Calculated properties

- KHSe₃(100) surface (No. 2), slab thickness = 12.6 Å: GGA-PBEsol conduction band minimum below the vacuum level 3.74 eV
- Ga₂SSeTe(010) surface (No. 9), slab thickness = 6.9 Å: GGA-PBEsol conduction band minimum below the vacuum level 4.52 eV